| crystal | space group | case | method | remark | formation energy [eV] |
|---|---|---|---|---|---|
| AlGaSSe | P-3m1 | neutral gallium monovacancy, 32-atom supercell, elemental reference states | r2SCAN+D3(BJ) | doubtful | 1.69 |
| Pt9Sc2Zn | P4/mmm | neutral platinum monovacancy (site 4 of 4), 24-atom supercell, elemental reference states | HSE | doubtful: it includes the strain energy of another functional's geometry | 1.70 |
| Mg3O7Zn4 | C2/m | neutral magnesium antisite on the zinc site (site 1 of 2), 42-atom supercell, elemental reference states | PBEsol+D3(BJ) | doubtful: it includes the strain energy of another functional's geometry | -2.99 |
| Ag4Au5In2 | Pbam | neutral gold antisite on the indium site, 44-atom supercell, elemental reference states | r2SCAN+D3(BJ) | - | 0.25 |